Computed values

Compound  Symmetry  Case  Functional  Result
Ge3Si  P3m1  -1.5% uniaxial deformation along [0001]  GFN1-xTB (tight binding)  energy difference ΔE with respect to the unstrained lattice 2.100 meV per atom; uniaxial stress (+ tensile, − compressive) -1.879 GPa
cubic Hf3N4  -  biaxial ε∥ = -2%, (111) plane  PET-MAD-S 1.6 (machine-learned potential)  energy difference ΔE with respect to the unstrained lattice 10.61 meV per atom; avg. in-plane stress (+ = tension) -8.105 GPa
Cd3HgTe4  Pm  +1.5% uniaxial deformation along [010]  optB88-vdW  energy difference ΔE with respect to the unstrained lattice 0.705 meV per atom; uniaxial stress (+ tensile, − compressive) 0.416 GPa
GeSi3O8  Cmmm  +1.6% biaxial strain in the (001) plane, other dimensions held  PET-OMAD-S+D3(BJ) (machine-learned potential)  energy difference ΔE with respect to the unstrained lattice 7.223 meV per atom; avg. in-plane stress (+ = tension) 8.482 GPa
Li4CuAsF3  P6/mmm  +0.75% uniaxial deformation along [0001]  PET-OMat-S (machine-learned potential)  energy difference ΔE with respect to the unstrained lattice 0.196 meV per atom; uniaxial stress (+ tensile, − compressive) 0.626 GPa
In3GaP4  R3m  +1% uniaxial deformation along [0001]  GFN1-xTB (tight binding)  energy difference ΔE with respect to the unstrained lattice 0.814 meV per atom; uniaxial stress (+ tensile, − compressive) 1.019 GPa
stishovite (SiO2)  -  +1.2% uniaxial deformation along [110]  r²SCAN  energy difference ΔE with respect to the unstrained lattice 2.003 meV per atom; uniaxial stress (+ tensile, − compressive) 6.748 GPa
GaBP2  P3m1  biaxial ε∥ = -1%, (0001) plane  PW91  energy difference ΔE with respect to the unstrained lattice 2.522 meV per atom; avg. in-plane stress (+ = tension) -2.458 GPa